Calculated properties

barium fluoride (110) grown on indium arsenide (110) was studied in r2SCAN+rVV10, where its work of separation equals 0.627 J/m², its shortest distance across equals 2.25 Å and its interface dipole equals -2.16 eV.

Within r2SCAN+rVV10, tungsten disulfide (0001) grown on rhombohedral copper aluminum oxide (11-20) is found to have a work of separation of 0.448 J/m², a shortest distance across of 2.74 Å and an interface dipole of 0.0725 eV.

Within r2SCAN+rVV10, indium sulfide (001) grown on barium carbonate (101) is found to have a work of separation of 0.442 J/m², a shortest distance across of 2.19 Å and an interface dipole of 1.24 eV.

Within r2SCAN+rVV10, Ti2InN (0001) grown on tantalum disilicide (0001) is found to have a work of separation of 4.94 J/m², a shortest distance across of 2.45 Å and a contact potential of 0.601 eV.

Within r2SCAN+rVV10, sodium oxide (110) grown on strontium sulfide (100) is found to have a work of separation of 0.571 J/m², a shortest distance across of 2.44 Å and an interface dipole of -0.966 eV.

Within r2SCAN+rVV10, P-6m2 WC(10-10) on Pm-3m SrTiO3(110) (remark: this method failed a lab check: work of separation) is found to have a work of separation of 1.20 J/m².

P63/m Nb3Te4(11-20) on Pnma TiSi(001) was studied in r2SCAN+rVV10, where its work of separation equals 1.68 J/m², its shortest distance across equals 2.45 Å and its contact potential equals 0.540 eV.

calcium selenide (100) grown on lead sulfide (100) was studied in r2SCAN+rVV10, where its work of separation equals 0.950 J/m², its shortest distance across equals 2.85 Å and its interface dipole equals -0.343 eV.

potassium zinc fluoride (110) grown on CdZnTe2 (100) [zincblende (110)], coincidence cell 2 was studied in r2SCAN+rVV10, where its work of separation equals 0.453 J/m², its shortest distance across equals 1.96 Å and its interface dipole equals 0.616 eV.

ZrNi3 (0001) grown on aluminum (111), coincidence cell 2 was studied in r2SCAN+rVV10, where its work of separation equals 3.49 J/m², its shortest distance across equals 2.34 Å and its contact potential equals 0.547 eV.

cadmium (0001) grown on titanium ditelluride (0001) was studied in r2SCAN+rVV10, where its work of separation equals 0.609 J/m², its shortest distance across equals 3.04 Å and its contact potential equals -1.08 eV.

platinum (110) grown on zirconium pentatelluride (010) was studied in r2SCAN+rVV10, where its work of separation equals 1.72 J/m², its shortest distance across equals 2.55 Å and its contact potential equals 0.921 eV.